DFT results

Q: What does the study of doping limits (r2SCAN+rVV10, against HSE06's band edges) give for AlCuI4 (#112)?
A: The VBM-referenced Fermi energy at the hole-doping limit is -0.07 eV and the n-type doping limit below the CBM is 2.33 eV.